DFT results

compound; case; functional; remark; 295 K resistivity of a 5 nm-thick film [μΩ·cm]; 295 K resistivity of a 10 nm-thick film [μΩ·cm]; 295 K resistivity of a 20 nm-thick film [μΩ·cm]; 295 K resistivity of a 50 nm-thick film [μΩ·cm]
D8m Mo5Si3; Fuchs–Sondheimer p = 0, no grain-boundary scattering, averaged over orientations; r²SCAN + spin-orbit coupling + a Boltzmann size-effect model; "not checked against measurements; its bulk resistivity comes from a calculation that missed its lab check"; 60.1; 51.8; 47.7; 45.5